PBEsol ΔSCF on r2SCAN+rVV10 geometries run on clean Ru(0001), F atom (in F4W; bonded to W, and to Ru of the surface; one of 2 alike) of the adsorbed product of the step WF5* → WF4* + F* (earlier: WF6 dissociates at its bond to F), surface coverage 0.99 nm⁻² (remark: its lab check passed, but had no case like this; the product may have lower forms) finished: core-level F 1s binding energy (from the Fermi level, calibrated to one measured line) = 684.67 eV
DFT-r2SCAN run on amorphous gallium zinc oxide with an atomic Ga:Zn ratio of 5:1, Ga atom (bonded to 4 O; to 5 O without the defect; 2.03 Å from the defect) at an O vacancy holding one H (charge +1; as H on metal; the missing O was bonded to 3 Ga; nearest metals Ga at 1.8 Å, Ga at 2.0 Å, Ga at 2.0 Å, Zn at 3.2 Å and Ga at 3.4 Å) (remark: not checked against measurements; a learned potential made the glass; includes a lasting rearrangement of the glass; without the cell's charged background, about 0.2 eV higher per unit of positive charge; with the core hole its sign may differ) finished: initial-state Ga 1s binding-energy shift (relative to its element's mean in the defect-free film) = 0.24 eV, initial-state Ga 1s binding-energy shift (relative to the same atom without the defect) = 0.40 eV
PBEsol ΔSCF on r2SCAN+rVV10 geometries run on bare (-111) surface of monoclinic HfO₂, Cl atom (in Cl2Hf; bonded to Hf) of the adsorbed product of the step HfCl3* → HfCl2* + Cl* (earlier: HfCl4 dissociates at its bond to Cl), surface coverage 0.76 nm⁻² (remark: its lab check passed, but had no case like this; the product may have lower forms) finished: core-level Cl 2p3/2 binding energy (from the vacuum level of the adsorbate-free surface, calibrated to one measured line) = 203.87 eV
scalar-relativistic LDA run on isolated neutral Be–Ni diatomic system, lowest state found, referenced to the free atoms (remark: not checked against measurements) finished: interaction energy (1.4 Å apart) = -1.358 eV, interaction energy (1.5 Å apart) = -2.227 eV, interaction energy (1.6 Å apart) = -2.698 eV